formula	functional	C33 [GPa]	C44 [GPa]	C66 [GPa]
titanium silicocarbide MAX phase	rev-vdW-DF2	358	156	140